{"compound": "BiIn2Te4", "space_group": "I4/m", "method": "r2SCAN+rVV10", "crystal density [g/cc]": 6.30, "energy above the lowest-energy combination of other phases [meV/atom]": 78, "energy of cohesion [eV/atom]": 2.85}
{"compound": "rhombohedral PtTe", "space_group": "R-3m, #166", "method": "DFT-r2SCAN", "crystal density [g/cc]": 11.34, "energy above the lowest-energy combination of other phases [meV/atom]": -12, "energy of cohesion [eV/atom]": 4.36, "DOS at the Fermi level [per eV per atom]": 0.45}
{"compound": "tetragonal ZrMn2Fe6", "space_group": "I41/amd, #141", "method": "DFT-r2SCAN", "bulk modulus K [GPa]": 84}
{"compound": "tetragonal Ru2WO6", "space_group": "P42/mnm, #136", "method": "DFT-HSE06", "computed bandgap [eV]": 0.97}